Simulation summary

At the r2SCAN ΔSCF on r2SCAN+rVV10 geometries level, a surface Hf atom (bonded to 5 O, and to N of the adsorbate; 0.8 Å below the adsorbate-free surface's top heavy atom) beside reacted SiH(NMe2)3 (split into C4H13N2Si (on Hf and O) and C2H6N (on Hf)) on clean m-HfO2(001) (coverage 0.95 per nm²) (remark: its lab check passed, but had no case like this; the surface is metastable, as it has a lower form; its calibration, in a metal, may not carry over; other products may be lower; less sure for a transition metal in a compound) shows an E_B(Hf 4f7/2) (adsorbate-free surface E_vac = 0, calibrated to one experimental line) of 21.91 eV.